Computed values

Task: estimate the r2SCAN result for an I dopant on a S site (I_S) in calcium lanthanum sulfide in I-42d (1 of 16 replaced).
Answer: computed largest spacing between adjacent energy levels near the Fermi level 2.472 eV and computed occupied-unoccupied gap 0.000 eV
When undoped CaLa2S4 (Th3P4 type, I-43d) is measured, the band gap is 2.7 eV (powder).

Task: estimate the PBE0 result for neutral Si on the Ge site (Si_Ge) in zinc blende Si₀.₅Ge₀.₅ (54-atom simulation cell).
Answer: computed largest spacing between adjacent energy levels near the Fermi level 2.029 eV and computed occupied-unoccupied gap 2.029 eV
Experiment gives Si0.5Ge0.5 (alloy, amorphous) an optical gap of 1.45 eV (film, hydrogenated a-Si,Ge:H, about 50 at.% Ge, glow discharge, Tauc plot).